Simulation summary

Crystal; Symmetry; Theory; Result; experimental value
barium titanium oxide; Cmc21; r²SCAN; "electronic permittivity 5.16; lowest optical vibration at Γ 37 cm⁻¹; highest vibration at Γ, with the longitudinal shift 790 cm⁻¹; mean frequency of the polar vibrations 72 cm⁻¹"; BaTiO3 (P4mm): electronic permittivity = 5.4
Lu4HfO8; Cmc21; PBE0; "electronic permittivity 3.34; lowest optical vibration at Γ 38 cm⁻¹; highest vibration at Γ, with the longitudinal shift 729 cm⁻¹"; -
MgIn3AsSe4; R3m; r²SCAN; electronic permittivity 6.16; -
Na4MgFe3(PO4)4; P-1; HSE06, on the structure from r2SCAN+U; electronic permittivity 2.77; -
Ba4Ca2Si6O12(CN2)3N2; P-1; PBE0; "electronic permittivity 2.91; lowest optical vibration at Γ 48 cm⁻¹; highest vibration at Γ, with the longitudinal shift 2168 cm⁻¹"; -
BaZn2O3; Immm; r²SCAN; "electronic permittivity 4.37; lowest optical vibration at Γ 91 cm⁻¹; highest vibration at Γ, with the longitudinal shift 607 cm⁻¹; mean frequency of the polar vibrations 158 cm⁻¹"; -
SiO2; I-4; r²SCAN; "electronic permittivity 2.21; lowest optical vibration at Γ -45 cm⁻¹; highest vibration at Γ, with the longitudinal shift 1271 cm⁻¹"; SiO2 (amorphous): electronic permittivity = 2.25
TiVO3; R3c; HSE06, on the structure from r2SCAN+U; electronic permittivity 9.46; -
HgSiO3; I-4; r2SCAN0; "electronic permittivity 2.33; lowest optical vibration at Γ 19 cm⁻¹; highest vibration at Γ, with the longitudinal shift 1108 cm⁻¹"; -
Ti3Ge2O10; Cmm2; HSE06; "electronic permittivity 5.14; lowest optical vibration at Γ -83 cm⁻¹; highest vibration at Γ, with the longitudinal shift 839 cm⁻¹"; -
FeTa2O6; P42/mnm; HSE06, on the structure from r2SCAN+U; electronic permittivity 4.86; -
BaSrGaNbO6; F-43m; PBE0; "electronic permittivity 4.28; lowest optical vibration at Γ 80 cm⁻¹; highest vibration at Γ, with the longitudinal shift 827 cm⁻¹"; -